Calculated properties

crystal; space group; functional; result
Cd4Al6O12Se; I-43m; DFT (r2SCAN); "Al–O nearest-neighbor distance 1.75 Å; Cd–O nearest-neighbor distance 2.21 Å; Cd–Se nearest-neighbor distance 2.64 Å"
Ca2Ir3AgGe4; P-4m2; DFT (r2SCAN); "volume-normalized absorption cross section of a small nanosphere in water (400–700 nm) 29 μm²/μm³; volume-normalized absorption cross section of a small nanosphere in water (700–1350 nm) 4.0 μm²/μm³"
YInSi; Cmcm; DFT (r2SCAN); "reflectance dip wavelength 420 nm; dip reflectivity R_dip 50 %"
K5O2Br; Cmcm; r2SCAN+rVV10; "oxygen electric field gradient (Vzz) 1.23 ×10²¹ V/m²; oxygen electric field gradient (EFG) asymmetry parameter 0.73; unsigned quadrupole coupling constant (QCC) of O 0.763 MHz; highest O NQR frequency 0.211 MHz; bromine electric field gradient (Vzz) 0.29 ×10²¹ V/m²; bromine electric field gradient (EFG) asymmetry parameter 0.47"
Ba2BN2Cl; R-3m; DFT (r2SCAN); volume per atom 24.4 Å³/atom
Sc3CoAl3Sn2; P-62m; DFT (r2SCAN); "reflectance dip wavelength 660 nm; dip reflectivity R_dip 47 %"
CrFe2AlB4; Pmmm; DFT (r2SCAN); magnetization M 0.00 μB per atom
V5O12; P21/c; r2SCAN+U; magnetization M 0.06 μB per atom
C22H22O4; P-1; r2SCAN+rVV10; formation energy -0.18 eV/atom
Al2Se5; I4/m; r2SCAN+rVV10; 16 component of the elastic stiffness tensor in Voigt notation -1.7 GPa
C15H12BrNO2S; P-1; r2SCAN+rVV10 shifted to the HSE06 gap; "n∞ 1.92; high-frequency dielectric constant 3.68; real refractive index (589 nm) 2.06; long-wavelength birefringence 0.659; birefringence value (Δn) at λ = 589 nm 0.924; energy at which direct absorption first reaches 1 per micrometre 2.97 eV"
phosphorus; Imma; DFT (r2SCAN); "bare Drude plasma energy 4.18 eV; lowest of the three principal unscreened plasma energies 2.11 eV; opaque-surface solar absorptance α_sol 38 %; daylight transmittance of a 10 nm film 14 %; bandwidth of hyperbolic dispersion 0.32 eV; interband ε2 averaged over 800–2500 nm 43"
Pd12Al3Bi; P4/mmm; DFT (r2SCAN); volume per atom 15.2 Å³/atom
NiCo4S8; F-43m; DFT (r2SCAN); "avg. Bader charge (Ni) 0.61 e; avg. Bader charge (Co) 0.76 e; avg. Bader charge (S) -0.46 e"
C16H14; C2/c; r2SCAN+rVV10; calculated VBM–CBM gap 5.08 eV
CuSeO4; P-1; DFT (r2SCAN); "24 component of the elastic stiffness tensor in Voigt notation -38.3 GPa; 25 component of the elastic stiffness tensor in Voigt notation -10.3 GPa; 26 component of the elastic stiffness tensor in Voigt notation 26.5 GPa; 34 component of the elastic stiffness tensor in Voigt notation -9.4 GPa; 35 component of the elastic stiffness tensor in Voigt notation -2.2 GPa; 36 component of the elastic stiffness tensor in Voigt notation 11.5 GPa"
SrAgIn3; I4mm; DFT (r2SCAN); "reflectance dip wavelength 540 nm; dip reflectivity R_dip 56 %"
La2Ni4GaSb3; P-4m2; DFT (r2SCAN); Sb 5p PDOS at EF (states/eV/Sb atom) 0.27
LiCaPuO5; C2/c; DFT (r2SCAN); "effective mass of holes at 7° to the ab-plane normal 13 m_0; hole mass transverse to that direction 2.4 m_0"
NbFePd4; Pmmm; DFT (r2SCAN); calculated VBM–CBM gap 0.00 eV
Na5TaO5; C2/c; DFT (r2SCAN); volume per atom 13.9 Å³/atom
Ho3Os4Si13; Pm-3n; DFT (r2SCAN); bulk elastic modulus 153 GPa
Cs3Ca4F12; Im-3m; DFT (r2SCAN); "volume-normalized absorption cross section of a small nanosphere in water (400–700 nm) 0.02 μm²/μm³; volume-normalized absorption cross section of a small nanosphere in water (700–1350 nm) 0.38 μm²/μm³"
Sc5Zr5Ge6; Amm2; DFT (r2SCAN); "average Bader volume of Sc 11.6 Å^3; average Bader volume of Zr 18.8 Å^3; average Bader volume of Ge 27.2 Å^3"